First-principles data

formula, theory, Hf-H bond length in the first product (bond formed by the reaction) [Å], Hf–H Mayer bond order in the first product (new bond), first product's Hirshfeld charge on hafnium [e], d(Al–I) of the new bond in the second product [Å], second-product Mayer bond order for the newly created Al–I bond, Hirshfeld charge of the aluminum atom in the second product [e]
HfHI3 + AlH3 → HfH2I2 + AlH2I (gas-phase ligand exchange), ωB97X-D3(BJ), 1.83, 0.98, 0.55, 2.45, 1.20, 0.46